Simulation summary

K2CdGeSe4 in I-42m, tetragonal / DFT (PBEsol) / lowest zone-center optical phonon frequency (negative if imaginary) 56.92 1/cm
Ba5BiAs2 in I4/mcm, tetragonal, neutral vacancy on the Bi sublattice, 32-site supercell, all Δμ = 0 relative to the elemental phases / DFT (r2SCAN) / formation enthalpy 3.67 eV
Hf2Zr7 in P-62m, hexagonal, (10-10)-oriented surface, 7.5 Å thin film / HSE12s (remark: doubtful: it includes the strain energy of another functional's geometry) / γ_surf 1.93 J m⁻²
SnSi7Ge8 in P3m1, trigonal, neutral Sn on the Si site (site 1 of 3), 32-site supercell, all Δμ = 0 relative to the elemental phases / DFT (r2SCAN) / formation enthalpy 0.27 eV